We ran PET-MAD-S 1.6 (machine-learned potential) on tetragonal SrAgPt2Sn (space group I-4m2) and found that its bulk modulus is 91 GPa. When monoclinic Mg2ZrO4 (space group C2/m) is calculated with PET-OMAD-S (machine-learned potential), the bulk modulus is 133 GPa. When Pd3Cu (space group Pm-3m) is calculated with EAM (force field), the bulk modulus is 177 GPa. We ran PET-OMat-S (machine-learned potential) on orthorhombic GaBNAs (space group Pmc21) and found that its bulk modulus is 129 GPa. We ran MACE-MPA-0 (machine-learned potential) on tetragonal PtNiCuAl3 (space group P4mm) and found that its bulk modulus is 166 GPa. We ran DFT (PBEsol) on tetragonal HgAu5Cu2 (space group I4/mmm) and found that its bulk modulus is 159 GPa. We ran r2SCAN meta-GGA on rhombohedral CdZn6Te7 (space group R3m) and found that its bulk modulus is 48 GPa. We ran LDA+SOC on FrCdI3 (space group Pm-3m) and found that its bulk modulus is 27 GPa. When tetragonal Zr2TiSb (space group P4/mmm) is calculated with SevenNet-l3i5 (machine-learned potential), the bulk modulus is 111 GPa. When trigonal BaCdO2 (space group P3121) is calculated with MACE-MPA-0 (machine-learned potential), the bulk modulus is 67 GPa. We ran MACE-MPA-0 (machine-learned potential) on orthorhombic SrCaNi2Ag2Si4 (space group C222) and found that its bulk modulus is 85 GPa. We ran GFN1-xTB (tight binding) on Al2B6N5P3 (space group P3m1) and found that its bulk modulus is 190 GPa. When orthorhombic Ga5P3Sb2 (space group Imm2) is calculated with PET-OMAD-S (machine-learned potential), the bulk modulus is 64 GPa. We ran DFT (PBEsol) on monoclinic Ag2TiCrS4 (space group P2/m) and found that its bulk modulus is 75 GPa. When cubic VMo (space group Pm-3m) is calculated with r2SCAN meta-GGA, the bulk modulus is 239 GPa. When orthorhombic Sr2IrPdN2 (space group Pmmm) is calculated with MACE-MPA-0 (machine-learned potential), the bulk modulus is 76 GPa.